Crystal  Space group  Functional  r2SCAN band gap without spin-orbit coupling [eV]
orthorhombic PtC4N2H16Cl6  Immm, orthorhombic  DFT (r2SCAN)  2.46
Y2CF2  P-3m1  DFT (r2SCAN)  1.43
monoclinic KLaP2S6  P21/c, monoclinic  DFT (r2SCAN)  3.14
monoclinic C2H10GaN  C2/c, monoclinic  DFT (r2SCAN)  5.67
C22H14N2  P-1  DFT (r2SCAN)  2.54
triclinic C19H17NO2  P-1, triclinic  DFT (r2SCAN)  3.67
monoclinic Zr2CoRhAs2  Pm, monoclinic  DFT (r2SCAN)  1.14
Sb2TeS5  Cmcm  DFT (r2SCAN)  0.43
monoclinic Rb2Cd2TeO6  C2/m, monoclinic  DFT (r2SCAN)  2.29
triclinic RbSiSe3  P-1, triclinic  DFT (r2SCAN)  1.82
tetragonal NbBO4  I-4, tetragonal  DFT (r2SCAN)  4.96
monoclinic Ba2Zn2As3  C2/m, monoclinic  DFT (r2SCAN)  0.27